Crystal; Symmetry; System; Functional; Remark; E_vac − E_CBM [eV]; measured
SrCdGeTe4; -; (100) film, about 13 Å thick (on the ordered crystal's own axes), with Se for the outermost Te; r2SCAN; -; 4.67; -
ordered W0.5Mo0.5STe; Cm, no. 8; 2D form, thickness of 2 layers; LDA; -; 3.93; -
Sb2STe2; -; neutral Vac(S) in a sheet, 35-atom supercell; HSEsol; doubtful; 4.90; -
ordered Sc0.5In0.5N; -; (11-20)-oriented slab, thickness ~7 Å, Y replacing the outermost Sc atoms; r²SCAN+rVV10; -; 2.79; -
tetragonal tin(II) oxide; -; 2D form, thickness of 3 layers; vdW-DF-cx; -; 3.67; SnO (P4/nmm): electron affinity 3.8 eV (printed film about 4 nm thick, UPS)
γ-gallium monoselenide; R3m, no. 160; 2D form, 1 ML; HSE06@PBE; -; 3.46; GaSe (phase not stated): electron affinity 3.35 eV
InSc2BN4(0 1 0) surface; Cm, no. 8; 6.9 Å slab; HSEsol; doubtful: the cells may differ in a second way, such as a distortion that only some of them made, so their differences needn't come from the stated change; 2.20; -
α-lithium aluminium oxide(11-20) surface; -; 7.1 Å slab; HSE06@PBE; -; 2.11; -